First-principles data

formula, symmetry, method, remark, ΔE_mix vs. P21/m CsHgBrI2 and P21/m CsHgBrCl2 [meV atom⁻¹]
monoclinic ordered CsHgBrI0.5Cl1.5, Pm, PBEsol+D3(BJ), doubtful: it includes the strain energy of another functional's geometry, -3.018